DFT results

r²SCAN predicts that hexagonal Be₁₉SiO₂N₁₀(10-10) surface (space group P6₃/mmc) has a γ_surf of 1.07 J m⁻².
r²SCAN gives Heusler Pd₂MnIn(331) surface a γ_surf of 1.32 J m⁻².
HSE06 gives tetragonal Sr₂TiSiO₆ (space group I4₁/amd) a calculated energy band gap of 3.51 eV.
r²SCAN gives monoclinic MnGeSi₂N₅ (space group Cm) a mass density of 4.65 g/cm3, a decomposition energy (negative if stable) of 156 meV atom⁻¹ and a cohesive energy (E_coh) of 5.18 eV/atom.
r2SCAN+U gives rhombohedral Ni₃WO₆ (space group R3) a calculated energy band gap of 2.78 eV.
r²SCAN predicts that monoclinic Y₄Ge (space group P2₁/c) has a mass density of 4.77 g/cm3, a decomposition energy (negative if stable) of 50 meV atom⁻¹, a cohesive energy (E_coh) of 4.52 eV/atom and a N(EF) of 0.55 per eV per atom.
r²SCAN predicts that Mn5Fe (space group C2/m) has a mass density of 6.82 g/cm3, a decomposition energy (negative if stable) of 24 meV atom⁻¹, a cohesive energy (E_coh) of 3.44 eV/atom and a N(EF) of 0.64 per eV per atom.
r2SCAN+rVV10 predicts that α-Bi has a formation energy per atom of 0.00 eV/atom.
r2SCAN+rVV10 gives orthorhombic ZnSn₂Sb₂ (space group Cmc2₁) a net spin moment of 0.00 μB per atom.
HSE06 predicts that trigonal Ba₄Hf₃Ta₈O₂₃ (space group P-3m1) has a calculated energy band gap of 0.54 eV.
r²SCAN gives CsBiSe3 (space group P1) (no spin) a mass density of 5.15 g/cm3 and a cohesive energy (E_coh) of 2.74 eV/atom.
r²SCAN gives Hf2GeO2 (space group Cmcm) a formation energy per atom of -2.48 eV/atom.
PBEsol predicts that tetragonal Cr₅CoGa₃ (space group I4mm) (remark: the magnetic order is undecided) has a net spin moment of 0.00 μB per atom.
r²SCAN predicts that monoclinic Sc₂GaO₄ (space group P2₁/c) has a mean atomic volume of 12.2 Å³ per atom.
AFQMC on cohesion (with the RPA's size correction) predicts that monoclinic Be₃WMo₂N₆ (space group Cm) has an AFQMC atomization energy per atom of 5.85 eV/atom and a relative correlation contribution to the cohesive energy of 58 %.
HSE06 predicts that tetragonal ZnGa₂Se₄ (space group P-42c) has a calculated energy band gap of 2.28 eV. As measured, ZnGa2Se4 (phase not stated) has a band gap of 2.2 eV (298 K, approximate).
r2SCAN+rVV10 predicts that monoclinic FePdSnGeS₄ (space group Pc) has a formation energy per atom of -0.45 eV/atom.
r2SCAN+U predicts that trigonal Cu₂AlCrO₄ (space group P-3m1) has a mass density of 5.39 g/cm3 and a decomposition energy (negative if stable) of 9 meV atom⁻¹.
r²SCAN gives the (101) surface of Mn4Cu2Au2N (space group I4/mmm) a γ_surf of 1.41 J m⁻².
r2SCAN+rVV10 predicts that monoclinic Cr₂Se₂S (space group P2₁/m) has a formation energy per atom of -0.91 eV/atom.
r2SCAN+rVV10 predicts that rhombohedral Sn₃SbAs (space group R-3m) has a mass density of 6.30 g/cm3, a decomposition energy (negative if stable) of 61 meV atom⁻¹, a cohesive energy (E_coh) of 3.24 eV/atom and a N(EF) of 0.16 per eV per atom.
r²SCAN gives tetragonal La₄Ni₂Ru (space group I-42d) (remark: the crystal is unstable) an energy liberated on incorporation of H₂ of 2.25 eV per molecule.
PBEsol predicts that tetragonal PbZr₂O₂ (space group I4/mmm) has a mean atomic volume of 15.9 Å³ per atom.
r²SCAN predicts that YCo (space group I41/amd) has an energy of the FM state above the lowest magnetic order (collinear or noncollinear) of 71 meV per magnetic atom.